r2SCAN+rVV10 run on I4/m Zr5Te4(100) on Cmcm Y3Ge4(001) finished: ideal work of separation = 0.989 J m⁻², minimum atom–atom distance between film and substrate = 2.71 angstrom, contact potential difference Φ(film) − Φ(substrate) = 0.632 eV
r2SCAN+rVV10 run on AlN (11-20)/Na2PtO2 (001) junction, fit 3 finished: ideal work of separation = 1.14 J m⁻², minimum atom–atom distance between film and substrate = 1.91 angstrom, interfacial dipole shift = 2.76 eV
r2SCAN+rVV10 run on Cu2SiSe3 (010)/YF3 (010) junction finished: ideal work of separation = 0.319 J m⁻², minimum atom–atom distance between film and substrate = 1.65 angstrom, interfacial dipole shift = 0.639 eV
r2SCAN+rVV10 run on Sr3SiO (100)/BaSnO3 (110) junction finished: ideal work of separation = 2.04 J m⁻², minimum atom–atom distance between film and substrate = 2.44 angstrom, interfacial dipole shift = -2.23 eV